r2SCAN+rVV10 with HSE06 band edges gives the cubic PbS(100)/orthorhombic PbZrO₃(001) heterojunction a valence band step from PbZrO₃ to PbS of 1.73 eV and a conduction band step from PbZrO₃ to PbS of -1.36 eV.
r2SCAN+rVV10 with HSE06 band edges gives F-43m BN(110) on Pnma Sb2S3(100) a valence band step from Sb₂S₃ to BN of -1.50 eV and a conduction band step from Sb₂S₃ to BN of 2.51 eV.
r2SCAN+rVV10 with HSE06 band edges predicts that Pm-3m KZnF3(110) on Fm-3m ZrO2(110) has a valence band step from ZrO₂ to KZnF₃ of -0.984 eV and a conduction band step from ZrO₂ to KZnF₃ of 0.399 eV.
r2SCAN+rVV10 with HSE06 band edges gives the chalcopyrite MgGeP₂(001)/tetragonal BaTiO₃(100) heterojunction a valence band step from BaTiO₃ to MgGeP₂ of 2.84 eV and a conduction band step from BaTiO₃ to MgGeP₂ of 1.64 eV.
r2SCAN+rVV10 with HSE06 band edges gives F-43m ZnTe(110) on C2/m Y2Si2O7(110) a valence band step from Y₂Si₂O₇ to ZnTe of 3.10 eV and a conduction band step from Y₂Si₂O₇ to ZnTe of -1.49 eV.
r2SCAN+rVV10 with HSE06 band edges gives the cubic CsBr(110)/monoclinic As₂Se₃(010) heterojunction a valence band step from As₂Se₃ to CsBr of -0.864 eV and a conduction band step from As₂Se₃ to CsBr of 2.74 eV.
r2SCAN+rVV10 with HSE06 band edges predicts that the monoclinic AlWO₄(201̄)/tetragonal GeO₂(110) heterojunction has a valence band step from GeO₂ to AlWO₄ of 0.918 eV and a conduction band step from GeO₂ to AlWO₄ of -0.502 eV.
r2SCAN+rVV10 with HSE06 band edges predicts that C2/m MgV2O6(001) on R-3c GaF3(01-12) has a valence band step from GaF₃ to MgV₂O₆ of 3.49 eV and a conduction band step from GaF₃ to MgV₂O₆ of -0.295 eV.
r2SCAN+rVV10 with HSE06 band edges predicts that the tetragonal Cu₂CdSiTe₄(001)/orthorhombic Sb₂Se₃(100) heterojunction has a valence band step from Sb₂Se₃ to Cu₂CdSiTe₄ of 0.988 eV and a conduction band step from Sb₂Se₃ to Cu₂CdSiTe₄ of 0.787 eV.
r2SCAN+rVV10 with HSE06 band edges predicts that the rhombohedral MgAl₂Se₄(0001)/hexagonal ZnO(0001)A heterojunction has a valence band step from ZnO to MgAl₂Se₄ of 1.77 eV and a conduction band step from ZnO to MgAl₂Se₄ of 1.21 eV.
r2SCAN+rVV10 with HSE06 band edges gives the fluorite-type RaF₂(111)/cubic GaAs(111)B heterojunction a valence band step from GaAs to RaF₂ of -4.38 eV and a conduction band step from GaAs to RaF₂ of 2.12 eV.
r2SCAN+rVV10 with HSE06 band edges predicts that the cubic ZnSe(110)/cubic ZnAl₂O₄(110) heterojunction has a valence band step from ZnAl₂O₄ to ZnSe of 2.67 eV and a conduction band step from ZnAl₂O₄ to ZnSe of -1.03 eV.
r2SCAN+rVV10 with HSE06 band edges predicts that the tetragonal Ba₂SnO₄(001)/orthorhombic SrN₆(001) heterojunction, fit 2 has a valence band step from SrN₆ to Ba₂SnO₄ of 1.35 eV and a conduction band step from SrN₆ to Ba₂SnO₄ of 0.859 eV.
r2SCAN+rVV10 with HSE06 band edges predicts that the tetragonal Ba₃In₂O₆(001)/cubic Ge(100) heterojunction has a valence band step from Ge to Ba₃In₂O₆ of -2.83 eV and a conduction band step from Ge to Ba₃In₂O₆ of -1.38 eV.
r2SCAN+rVV10 with HSE06 band edges gives the cubic BaTe(100)/SiO₂(001) [P4₁2₁2] heterojunction, fit 2 a valence band step from SiO₂ to BaTe of 3.34 eV and a conduction band step from SiO₂ to BaTe of -2.18 eV.
r2SCAN+rVV10 with HSE06 band edges predicts that the tetragonal CdSiAs₂(110)/monoclinic La₂Si₂O₇(001) heterojunction has a valence band step from La₂Si₂O₇ to CdSiAs₂ of 3.30 eV and a conduction band step from La₂Si₂O₇ to CdSiAs₂ of -2.19 eV.